Computed values

| Crystal | System | Theory | Remark | E_vac(modified) − E_vac(unmodified), each relative to the potential deep in the slab [eV] |
|---|---|---|---|---|
| (2×1)-reconstructed Ge(100) with one H on every dimer atom after H→Cl exchange of 6.3 per nm² | 1.28 nm² cell | rev-vdW-DF2//r2SCAN+rVV10 | r2SCAN+rVV10 missed its lab check on level shifts | 1.48 |
| HBr/Si(100) at a coverage of 6.8 HBr per nm², starting from the clean p(2×2) buckled-dimer surface | 1.18 nm² cell | HSE06//r2SCAN+rVV10 | a rebuilt layer, which a real surface needn't reach; r2SCAN+rVV10 missed its lab check on level shifts | 0.33 |
| GeO2(110) (rutile, fluorinated, initial terminal F: 5.6 nm⁻², initial bridging F: 5.6 nm⁻², HF adsorbed: 0.9 nm⁻²) | 1.07 nm² cell | RPBE//r2SCAN+rVV10 | sensitive to the slab's thickness | 0.21 |
| initially bare monoclinic WO3 (001) surface after exchanging 1.8 O nm⁻² for 2 F apiece | 1.08 nm² cell | RPBE//r2SCAN+rVV10 | - | 0.65 |